Computed values

CdBe4Te5 (I-4), (130) surface | r²SCAN+rVV10 | surface energy per unit area: 0.61 J/m²
triclinic Hg7In32TcSe24 (101) (P1, triclinic) | r²SCAN+rVV10 | surface energy per unit area: 0.44 J/m²
KGd(CO<sub>3</sub>)<sub>2</sub>(100) slab (Pmc2<sub>1</sub>) | r²SCAN | surface energy per unit area: 0.59 J/m²
Hf2SnC MAX phase (P63/mmc), (10-12) surface | r²SCAN | surface energy per unit area: 1.93 J/m²